According to DFT-r2SCAN, MoPd (space group Pmma) has a volumetric mass density of 11.22 g/cm3, a signed distance to the hull of all other phases (positive above) of 73 meV atom⁻¹, a cohesive energy (E_coh) of 4.85 eV per atom and a DOS(E_F) of 0.75 per eV per atom.
At the DFT-r2SCAN level, alpha-NbPt3 shows a volumetric mass density of 18.00 g/cm3, a signed distance to the hull of all other phases (positive above) of -77 meV atom⁻¹, a cohesive energy (E_coh) of 6.59 eV per atom and a DOS(E_F) of 0.56 per eV per atom.
At the r²SCAN+rVV10 level, CsBiCdTe3 (space group Cmcm) shows a volumetric mass density of 6.16 g/cm3, a signed distance to the hull of all other phases (positive above) of -3 meV atom⁻¹ and a cohesive energy (E_coh) of 2.72 eV per atom.
At the r²SCAN+U level, Mg2FeF6 (space group P42/mnm) shows a volumetric mass density of 3.56 g/cm3 and a signed distance to the hull of all other phases (positive above) of 6 meV atom⁻¹.